DFT results

We ran r2SCAN meta-GGA on Al substituting for Mo at the coincidence interface of tetragonal MoSi2(110) with O-terminated α-quartz SiO2(0001) (substituting for Mo 1.3 Å from the interface plane, one solute atom per 1.59 nm², matched at 9:7 surface cells, rotated by 19°, SiO2 strained by 4.4% and 4%) (remark: not checked against measurements; an idealized interface, with no sites tried inside the SiO2; the partner has distorted) and found that its E$_{seg}$ vs. substitutional solute in bulk MoSi$_2$ (E$_{seg}$ < 0: segregation favored) is -4.59 eV. When Mn replacing Si at the (211) twin in C11b-structured MoSi$_2$ (solute on the Si site 1.2 Å away from the interface plane, boundary area of 0.85 nm² per solute atom) is calculated with r2SCAN meta-GGA (remark: not checked against measurements), the E$_{seg}$ vs. substitutional solute in bulk MoSi$_2$ (E$_{seg}$ < 0: segregation favored) is -0.60 eV. We ran r2SCAN meta-GGA on Cu substituting for Mo at the coincidence interface of tetragonal MoSi2(110) with β-Si3N4(0001) (substituting on the most compressed Mo site, one solute atom per 0.53 nm², matched at 3:1 surface cells, rotated by 29.9°, Si3N4 strained by 3.1% and 2.8%) (remark: not checked against measurements; an idealized interface, with no sites tried inside the Si3N4) and found that its E$_{seg}$ vs. substitutional solute in bulk MoSi$_2$ (E$_{seg}$ < 0: segregation favored) is -3.29 eV.